{"formula": "K₂Zn₂O₃", "sg": "P2₁/c, monoclinic", "xc": "r2SCAN", "E_form [eV per atom]": -1.55}